When ordered Sc0.25In0.5Al0.25N [R-3m] is calculated with PET-OMat-S (machine-learned potential), the wavenumber of the lowest-lying optical phonon at the Brillouin zone centre (negative if imaginary) is 89.22 cm^-1.

We ran DFT (LDA) on Al1 As1 Bi1 P1 [P-4m2] (remark: doubtful: it includes the strain energy of another functional's geometry) and found that its formation energy from the elements is 0.0 eV atom⁻¹.

We ran DFT-PBEsol on Mg4Te3Se [Pmm2] and found that its formation energy from the elements is -0.9 eV atom⁻¹.

We ran DFT-HSE06 on ordered MnGe0.5Si0.5As2 [I-4] (remark: not the ground state) and found that its largest atomic spin magnetic moment is 4.506 Bohr magnetons.